{"formula": "tetragonal As4 Sc5 Se1", "sg": "I4/m", "xc": "r²SCAN+rVV10", "formation enthalpy [eV atom⁻¹]": -1.7}